[DFT (PBEsol)] orthorhombic WMoN2 [Pmc21], biaxially strained by +1.5% in the (100) plane: D(E) averaged from about 0.2 eV below to about 0.2 eV above EF = 0.454 states/eV per atom, strain energy Es = 10.77 meV per atom, mean in-plane stress σ∥ (positive = tensile) = 11.09 GPa
[SevenNet-0 (machine-learned potential)] tetragonal InGaScN3 [I4mm]: average volume per atom = 12.2 A^3/atom
[PET-OMat-S (machine-learned potential)] tetragonal Hf2CrN3 [I4/mmm]: lowest optical phonon frequency at Γ (imaginary shown as negative) = 107.1 1/cm
[DFT (PBE)] orthorhombic Ge3SiO8 [Cmmm]: a-axis lattice constant = 6.237 angstrom, b-axis length = 6.262 angstrom, lattice constant c = 5.713 angstrom, crystallographic density Dx = 5.566 g/cm^3, avg. NN distance rNN = 1.847 angstrom
[DFT (LDA)] Sn2SSe [Pmn21]: average volume per atom = 24.5 A^3/atom
[SevenNet-l3i5 (machine-learned potential)] monoclinic ZnAl2Se2Te2 [C2]: ΔHf = -0.65 eV atom⁻¹
[WC] MnSe [R-3m], +2% biaxial strain in the (0001) plane, other dimensions held: net magnetic moment μ = 0.00 μ_B/atom
[HSE06@PBE] monoclinic SnGeSiN4 [P21/m], biaxially strained by -3% in the (001) plane: theoretical direct gap Eg,dir = 3.335 eV